1. RuCo4Ni2 in I4mm: BEEF-vdW total magnetic moment per atom 1.0 Bohr magnetons per atom
2. Pt7Ni2 in P-31m, (11-20)-oriented surface, film thickness 4.7 Å: DFT (PBEsol) total magnetic moment per atom 0.2 Bohr magnetons per atom
3. MgPrPtIn3 in Pmma: DFT (PBEsol) total magnetic moment per atom 0.4 Bohr magnetons per atom
4. NpI3 in Cmcm, isolated sheet, 2-layer slab: rVV10 total magnetic moment per atom 1.0 Bohr magnetons per atom